ωB97X-D3(BJ) gives gaseous MoO2Cl(NEt2)⁺ (doublet, cation of: chloro(diethylamido)dioxomolybdenum) (remark: the ion is at best metastable) a zero point energy (ZPE) of 4.002 eV.

ωB97X-D3(BJ) gives gaseous Sb(SH) (name: (sulfanyl)antimony) a zero point energy (ZPE) of 0.235 eV.

ωB97X-D3(BJ) predicts that gaseous NH2F (name: fluoroamine) has a zero point energy (ZPE) of 0.759 eV.

ωB97X-D3(BJ) predicts that gaseous PCl2(SMe)⁺ (doublet, cation of: dichloro(methanethiolato)phosphine) has a zero point energy (ZPE) of 1.197 eV, a minimum harmonic frequency ω_min of 69 cm^-1 and a highest ν_harm of 3212 cm^-1.

ωB97X-D3(BJ) gives gaseous GeF2Br⁺ (singlet, cation of: bromodifluorogermyl radical) a zero point energy (ZPE) of 0.163 eV.

ωB97X-D3(BJ) gives gaseous La(NH2)2⁻ (singlet, anion of: diamidolanthanum) a zero point energy (ZPE) of 1.257 eV, a minimum harmonic frequency ω_min of 88 cm^-1 and a highest ν_harm of 3594 cm^-1.

ωB97X-D3(BJ) predicts that gaseous PO2H⁻ (doublet, anion of: hydridodioxophosphorus) has a zero point energy (ZPE) of 0.405 eV.

ωB97X-D3(BJ) gives gaseous GaCl2I⁻ (doublet, anion of: dichloroiodogallium) a zero point energy (ZPE) of 0.073 eV.

ωB97X-D3(BJ) predicts that gaseous Pt(MeCp)Me⁻ (doublet, rearranged, anion of: methyl(methylcyclopentadienyl)platinum) has a zero point energy (ZPE) of 3.917 eV.

ωB97X-D3(BJ) gives gaseous Hf(SMe)4⁺ (doublet, cation of: tetrakis(methanethiolato)hafnium) a zero point energy (ZPE) of 4.278 eV.

ωB97X-D3(BJ) gives gaseous TeOF2⁺ (doublet, cation of: difluorooxotellurium) a zero point energy (ZPE) of 0.179 eV.

ωB97X-D3(BJ) gives gaseous SiF3(SMe)⁺ (doublet, cation of: trifluoro(methanethiolato)silane) a zero point energy (ZPE) of 1.317 eV.

ωB97X-D3(BJ) gives gaseous RhCp(C2H4)⁻ (doublet, anion of: (cyclopentadienyl)(ethylene)rhodium) a zero point energy (ZPE) of 3.666 eV.

ωB97X-D3(BJ) predicts that gaseous W(OMe) (name: methoxotungsten) (remark: a ground state's spin is unsure) has a zero point energy (ZPE) of 1.128 eV, a minimum harmonic frequency ω_min of 98 cm^-1 and a highest ν_harm of 3150 cm^-1.

ωB97X-D3(BJ) gives gaseous SF5Br (name: bromopentafluorosulfur) a zero point energy (ZPE) of 0.507 eV, a minimum harmonic frequency ω_min of 225 cm^-1 and a highest ν_harm of 915 cm^-1.

ωB97X-D3(BJ) gives gaseous YMe2⁺ (singlet, cation of: dimethylyttrium) a zero point energy (ZPE) of 1.840 eV.